First-principles data

| Crystal | Space group | System | Functional | Remark | Result |
|---|---|---|---|---|---|
| gaseous SbCl3(PMe3) | - | name: trichloro(trimethylphosphine)antimony | G0W0@ωB97X-D3(BJ)//ωB97X-D3(BJ) | not checked against measurements | vertical ionization energy from occupied level 2 (counted from the HOMO, degenerate levels as one) 10.0 eV; vertical ionization energy from occupied level 3 (counted from the HOMO, degenerate levels as one) 10.9 eV; vertical ionization energy from occupied level 4 (counted from the HOMO, degenerate levels as one) 11.1 eV; vertical ionization energy from occupied level 5 (counted from the HOMO, degenerate levels as one) 12.2 eV; vertical ionization energy from occupied level 6 (counted from the HOMO, degenerate levels as one) 12.7 eV; vertical ionization energy from occupied level 7 (counted from the HOMO, degenerate levels as one) 13.3 eV |
| amorphous In-Ga-Zn-O (In:Ga:Zn = 3:1:1) | - | In atom (bonded to 6 O; 2.70 Å from the defect) at interstitial H (charge +1; as a hydroxyl; nearest metals Zn at 2.4 Å, Zn at 2.4 Å, In at 2.7 Å, In at 2.9 Å and Ga at 3.0 Å) | LAK on r2SCAN geometries | such values missed their lab check, which had only other elements; a learned potential made the glass | C_Q(¹¹⁵In) -168 MHz |
| monolayer of MoS2, then modified (S replaced by F: 1.4 per nm²) | - | recoil ejection of MoF from the surface, kick along the outward normal to the group MoF as a whole with ligands that it shared with its neighbours, which has 5 Mo-S and 2 F-Mo bonds to the surface and whose Mo lies 1.58 Å below the highest atom, 1.40 nm² cell at 0 K, one trajectory after a recoil of 15.72 eV | r2SCAN molecular dynamics | - | kinetic energy of MoF along the surface normal at t = 109.09 fs 3.56 eV; kinetic energy of MoF along the surface normal at t = 132.84 fs 2.65 eV; kinetic energy of MoF along the surface normal at t = 158.99 fs 1.71 eV; kinetic energy of MoF along the surface normal at t = 191.4 fs 1.10 eV; kinetic energy of MoF along the surface normal at t = 230.63 fs 0.70 eV; kinetic energy of MoF along the surface normal at t = 282.94 fs 0.49 eV |
| clean TiN(100) surface | - | C atom (bonded to 3 H and Si) of intact adsorbed SiMeCl3, adsorbed at an areal density of 0.86/nm² | PBEsol ΔSCF on r2SCAN+rVV10 geometries | its lab check passed, but had no case like this; at best metastable, as a reacted form is lower | C 1s core-level binding energy relative to E<sub>F</sub> (calibrated against one experimental peak) 284.99 eV |
| clean rutile TiO<sub>2</sub> (110) surface | - | ordered monolayer of the carboxylic acid C11H5F17O2 (R-COOH → RCOO* + H*, R = 1H,1H,2H,2H-perfluorodecyl, H* on a surface anion), molecular coverage 2.09 nm⁻², 2 per periodic cell | rev-vdW-DF2 | this kind of calculation missed its lab check; sensitive to the slab's thickness; such changes were mostly too negative | work function change upon coating (vacuum level shift, no band bending) -0.62 eV |
| Ag diffusion along the Σ11 symmetric tilt grain boundary of fcc Ir with boundary plane (113) and tilt axis [1-10] | - | - | RPBE | the same calculation in r2SCAN missed its lab check | activation enthalpy of diffusion in the [1-10] direction, including any defect formation enthalpy 2.61 eV; activation enthalpy of diffusion in the [33-2] direction, including any defect formation enthalpy 3.52 eV; activation energy in the easiest direction minus the bulk value -1.17 eV; lowest grain-boundary diffusion activation energy relative to bulk, including the segregation energy -1.60 eV |
| Si<sub>2</sub>H<sub>6</sub>* dissociation to 2 SiH<sub>3</sub>* on the Si termination of Mo<sub>3</sub>Si(110), precovered with 8.9 Si per nm² | - | lateral cell area: 1.35 nm² | RPBE//rev-vdW-DF2 | it binds differently on the clean surface; the clean surface's value is doubtful | E<sub>TS</sub>(covered) − E<sub>TS</sub>(clean), both relative to the gas phase 1.78 eV |
| alpha-quartz SiO<sub>2</sub> | #154 | Ga-for-Si substitution paired with a Ga-for-Si substitution, ground-state structure at each charge state q | r2SCAN | the supercell may bias an open shell's anisotropy; not checked against measurements | min eig(P<sub>ij</sub>), elastic dipole tensor, q = -1, E<sub>F</sub> − E<sub>VBM</sub> = 0 (positive for expansion) 0.9 eV; middle of the three eigenvalues of the elastic dipole P, charge state q = -1, Fermi level pinned at the VBM, P > 0 for expansion 3.4 eV; highest elastic dipole principal value for the defect with charge -1, Fermi level at the top of the valence band (expansion positive) 7.8 eV |
| unmodified aluminum (111) | - | ordered monolayer of the carboxylic acid C13H10O2 (R-COOH → RCOO* + ½ H2, R = biphenyl-4-yl), molecular coverage 4.15 nm⁻², 2 per periodic cell | BEEF-vdW on rev-vdW-DF2 geometries | this kind of calculation missed its lab check; such changes were mostly too negative; a thicker slab binds a little more weakly | work function shift ΔΦ on coating -1.40 eV |
| interstitial N<sub>2</sub> molecule in amorphous In-Ga-Zn oxide (In:Ga:Zn = 3:1:2) | - | average over sites adjacent to voids | r2SCAN + transition-state theory | a learned potential made the glass; not checked against measurements; a lower hop is often missed; one hop doesn't show how mobile it is | common logarithm of the N<sub>2</sub> jump rate over the lowest barrier, per second, 100 °C, charge state 0 -10.6; common logarithm of the N<sub>2</sub> jump rate over the lowest barrier, per second, 250 °C, charge state 0 -4.0; common logarithm of the N<sub>2</sub> jump rate over the lowest barrier, per second, 400 °C, charge state 0 -0.4 |
| β-Si<sub>3</sub>N<sub>4</sub>(0001) surface with 6.0 NH<sub>2</sub> and 6.0 NH groups per nm² | - | Co atom (in a molecule with no bond to the surface; bonded to 5 C and Co; one of 2 alike) of intact adsorbed dicobalt hexacarbonyl tert-butylacetylene, adsorbed at an areal density of 0.67/nm² | HSE06 ΔSCF on r2SCAN+rVV10 geometries | its lab check passed, but had no case like this; its calibration, in a metal, may not carry over; less sure, as electrons probably drifted into a level that the hole pulls down; less sure for a transition metal in a compound | Co 2p3/2 BE (vs. E<sub>vac</sub> of the adsorbate-free surface, one-point calibration to experiment) 785.68 eV |
| C2H6 adsorbed on GaN(0001), with OH on three in four of the top Ga atoms and H2O on the rest | - | coverage 0.95 per nm², intact | r2SCAN+rVV10 | the slab has an unscreened polarization field; the surface is metastable, as it has a lower form | closest nonbonded contact between adsorbate C and surface H 2.56 angstrom; largest C-C bond length change, adsorbed minus free molecule 0.002 angstrom; largest Δd(C-H) on adsorption 0.002 angstrom |
| InGaZnO<sub>4</sub> in the amorphous phase | - | In atom (bonded to 6 O; 3.71 Å from the defect) at an O vacancy with one H 2.3 Å away (charge +1; as H on metal; the missing O was bonded to 1 In, 1 Ga and 2 Zn; the metals nearest to the vacant site are Ga at 2.0 Å, Zn at 2.2 Å, Zn at 2.4 Å, In at 3.0 Å and Ga at 3.1 Å) | r2SCAN | such values missed their lab check, which had only other elements; a learned potential made the glass | C_Q(¹¹⁵In) -154 MHz; quadrupolar asymmetry 0.34 |
| trigonal Ta<sub>2</sub>C | #164 | Ca impurity, chemical potentials bounded by the elemental phases or spontaneous vacancy formation, competing compounds not considered | optB86b-vdW on r2SCAN geometries | the same calculation in r2SCAN missed its lab check | equilibrium E<sub>a</sub> for Ta-vacancy-assisted diffusion from the ground-state site, Ta-rich 8.18 eV; activation energy for Ta-vacancy-mediated diffusion at equilibrium under C-rich conditions, referenced to the most stable site 7.19 eV |
| hydroxylated monoclinic HfO2(-111), with 2.3 terminal OH and 2.3 bridging OH per nm², after 4.6 exchanges per nm² of OH for F | - | one impact of a neutral 25 eV Ar atom, incident along the normal, aimed at a point 0.1 Å from the highest Hf atom, on a line that passes 1.88 Å from F 0.6 Å above the top and 0.10 Å from Hf 0.4 Å below the top, slab at 0 K, depths below the host's highest atom, negative above it | r2SCAN molecular dynamics | the total energy wasn't well conserved; one trajectory, not a mean | kinetic energy of the substrate at t = 39.4 fs 12.38 eV; kinetic energy of the substrate at t = 48.5 fs 10.97 eV; kinetic energy of the substrate at t = 57.4 fs 9.90 eV; kinetic energy of the substrate at t = 66.3 fs 9.07 eV; kinetic energy of the substrate at t = 108.6 fs 4.44 eV; kinetic energy of the substrate at t = 360.6 fs 5.10 eV |
| a-In-Zn-O (cation ratio In:Zn = 5:1) | - | O atom (of a hydroxyl; neighbours Zn at 1.98 Å (which has 4 O), Zn at 2.12 Å (5 O), In at 2.21 Å (6 O); H at 1.026 Å; 1.03 Å from the defect) at interstitial H (charge +1; as a hydroxyl; nearest metals Zn at 2.5 Å, Zn at 2.5 Å, In at 2.7 Å, In at 2.7 Å and In at 2.8 Å) | LAK on r2SCAN geometries | such values missed their lab check; a learned potential made the glass; the sign means little, as η is near 1 | NQCC C_Q for ¹⁷O 3.58 MHz; quadrupolar asymmetry 0.93 |
| a-In-Ga-O (cation ratio In:Ga = 2:1) | - | O atom (bonded to 1 In and 2 Ga; 1.98 Å from the defect) at interstitial H (charge -1; as a hydroxyl; nearest metals Ga at 2.5 Å, In at 2.5 Å, In at 2.9 Å, In at 2.9 Å and Ga at 2.9 Å) | r2SCAN | not checked against measurements; a learned potential made the glass; metals trap two of the electrons, and in HSE06 such forms are almost never as stable as charge +1; includes a lasting rearrangement of the glass; without the cell's charged background, about 0.2 eV higher per unit of positive charge; with the core hole its sign may differ | initial-state contribution to the O 1s binding energy shift from the average over O atoms in the defect-free film 0.50 eV; initial-state O 1s core-level binding energy shift relative to the same atom in the defect-free structure 0.42 eV |
| otherwise H-terminated Si(110) | - | band of the rock of GeH3 bonded to Ge (2 modes per cell) at the reacting site after the step GeH4(g) → GeH3* + H* (at two bonded surface atoms (bare Ge and bare Ge)), A<sub>cell</sub> = 1.3 nm² | r2SCAN+rVV10 | not checked against measurements; the product may have lower forms | IR intensity per cell with the field normal to the surface 1.4 km/mol |
| CdTe | - | B-for-Cd substitution | r2SCAN+rVV10 with HSE06 band edges | this method missed its lab check | most positive thermodynamically stable charge state 1 e; lowest stable defect charge state 0.00 e |
| HfZrO4 | Pc | Rh on Hf's site, net spin 1 μB at charge -2 and 0 μB at charge -3, in a metastable form at charge -2 | HISS + one-dimensional multiphonon theory with HSE06 coupling | depends on where the coupling is taken; such values missed their lab check badly, and real capture can be far faster | direct non-radiative multiphonon capture cross-section for electrons at 300 K, defect initially in charge state -2 1.6e-19 cm² |
| Ge | - | interstitial Co atom, at the measured lattice, charge +1, spin 1, about Td symmetry, nucleus: Ge with 4 Ge at 2.44 to 2.45 Å, 4.98 Å from the atom with the most spin, mean of 4 alike | PBEsol on HSE06 geometries | - | net unpaired spin inside the atomic Voronoi polyhedron 0.000 electrons |
| vapor-phase exchange reaction [Ti(N(CH<sub>3</sub>)<sub>2</sub>)4] + SiH<sub>2</sub>Cl<sub>2</sub> → [TiH(N(CH<sub>3</sub>)<sub>2</sub>)3] + SiHCl<sub>2</sub>N(CH<sub>3</sub>)<sub>2</sub> | - | - | transition-state theory with Eckart tunneling on ωB97M-V//ωB97X-D3(BJ) | not checked against measurements | log10 of the ratio of reaction rate to collision rate at 100 °C in the high-pressure limit -10.2; log10 of the ratio of reaction rate to collision rate at 200 °C in the high-pressure limit -9.6; log10 of the ratio of reaction rate to collision rate at 300 °C in the high-pressure limit -9.2; log10 of the ratio of reaction rate to collision rate at 400 °C in the high-pressure limit -8.8 |
| a-Ga-Zn-O (cation ratio Ga:Zn = 2:1) | - | Ga atom (bonded to 4 O; 3.89 Å from the defect) at an O vacancy (charge +2; the missing O was bonded to 2 Ga and 1 Zn; nearest metals Ga at 2.0 Å, Ga at 2.4 Å, Zn at 2.9 Å, Ga at 3.0 Å and Zn at 3.7 Å) | LAK on r2SCAN geometries | such values missed their lab check; a learned potential made the glass; includes a lasting rearrangement of the glass | ⁷¹Ga quadrupole coupling C_Q (eQV_zz/h) -17.4 MHz |
| a-Ga-Zn-O (cation ratio Ga:Zn = 5:1) | - | O atom (bonded to 2 Ga; to 3 Ga without the defect; 1.48 Å from the defect) at interstitial H (charge -1; as a hydroxyl; nearest metals Ga at 2.4 Å, Zn at 2.5 Å, Zn at 2.5 Å, Ga at 2.6 Å and Ga at 2.7 Å) | HSE06 on r2SCAN geometries | such values missed their lab check; a learned potential made the glass; metals trap two of the electrons; includes a lasting rearrangement of the glass | NQCC C_Q for ¹⁷O -4.87 MHz |
| TiSi<sub>2</sub>O<sub>6</sub> glass | - | one HCl molecule, static structure, most stable location in one simulation box, center-to-nearest-atom distance in undisturbed glass: 2.96 Å, shortest contact: H···O 2.02 Å | r2SCAN+rVV10 | a learned potential made the glass; for the intact gas, which may also react with the glass | rigid-host harmonic ω<sub>max</sub> of the guest 2800 cm-1; 2nd largest harmonic wavenumber of the guest species with the host immobilized 410 cm-1; 3rd highest harmonic vibrational wavenumber of the guest in the rigid glass 340 cm-1; harmonic wavenumber ν̃ of the 4th highest guest mode in a rigid glass matrix 110 cm-1; harmonic wavenumber ν̃ of the 5th highest guest mode in a rigid glass matrix 80 cm-1; harmonic wavenumber ν̃ of the 6th highest guest mode in a rigid glass matrix 40 cm-1 |
| the aqueous reaction H2O + Sn(OH)(CH3)2(OSn(OH)2(CH3)) → Sn(OH)2(CH3)2 + Sn(OH)3(CH3) | - | undissociated molecules at 1 mol/L in pure water, no explicit solvent | ωB97M-V/SMD//B3LYP-D4 | checked against only a few measurements | free-energy change ΔG from reactants to products at 25 °C -6.6 kJ mol⁻¹; ΔE<sub>rxn</sub> (electronic) 23.7 kJ mol⁻¹ |
| AlP (F-43m) at a substitutional Si doping level of 7.6×10²⁰ cm⁻³ (Al-site dopant fraction x = 3.12%) | - | periodic dopants in the neutral charge state, lattice vectors of the r2SCAN-relaxed undoped host, spin-orbit effects omitted | HSE06 on r2SCAN geometries | this method missed its lab check | calculated ΔE<sub>g</sub> (undoped host, same electron density, jellium background) -0.039 eV; electron optical mass in the jellium-doped pure host at equal carrier density 0.403 m0; unscreened plasma frequency of the undoped host with the same number of electrons in a jellium background 1.61 eV |
| MgO | Fm-3m | B on Mg's site next to a vacancy of Mg, charge -1, Cs symmetry | PBEsol at r2SCAN's lattice | - | mean B–O distance (defect B to 2 O neighbours) 1.392 angstrom |
| α-AlF3(01-12) at its fivefold site | - | ligand transfer F* + AlCl(CH3)2 → Cl* + AlF(CH3)2, which hands Cl to a top Al atom (originally bonded to 5 F; already with 1 Cl in place of as many F), 1.92 nm² cell | RPBE//r2SCAN+rVV10 | not checked against measurements | energy of the most strongly bound state found relative to the separated reactants -1.33 eV |
| first transition state in the aqueous cleavage of the Si-C bond of SiF3-CH2F (a cluster model of a low-k film, as made or after a plasma) by acid hydrolysis with H3O⁺ | - | 3 further explicit waters, etchant at 1 mol/L, associative path; at this point: Si-O forms and H transfer | B3LYP-D4/C-PCM | - | interatomic distance r(Si-C) for the bond to the departing group 1.870 angstrom; magnitude of the imaginary wavenumber 469 cm-1; interatomic distance r(Si-O) for the developing bond 2.428 angstrom; entering group–reaction centre–leaving group angle 78 deg |
| interstitially incorporated K in amorphous Ni<sub>60</sub>Nb<sub>40</sub> | - | inserted into the largest voids, then relaxed, average over sites | PBEsol on r2SCAN geometries | the same calculation in r2SCAN missed its lab check; a learned potential made the glass; single hops understate the barrier to diffusion | lowest single-hop migration barrier 1.62 eV |
| a-Ga-Zn-O (cation ratio Ga:Zn = 1:1) | - | O atom (bonded to 1 Ga and 2 Zn; 3.44 Å from the defect) at an O vacancy with one H 3.9 Å away (charge -1; as H on metal; the missing O was bonded to 3 Ga; the metals nearest to the vacant site are Ga at 1.3 Å, Ga at 1.5 Å, Zn at 1.8 Å, Zn at 3.2 Å and Zn at 3.3 Å) | LAK on r2SCAN geometries | such values missed their lab check; a learned potential made the glass; metals trap two of the electrons | NQCC C_Q for ¹⁷O 4.78 MHz |